DFT results

According to r²SCAN, LaZr₂Ru₂ (space group I4/mmm, tetragonal) has a theoretical density of 7.702 g/cc, a nearest-neighbor distance averaged over all atoms of 2.801 Å, a cell parameter a of 4.441 Å, a c of 11.45 Å and an average distance from the Ru site to its 5 nearest neighbors of 2.692 Å.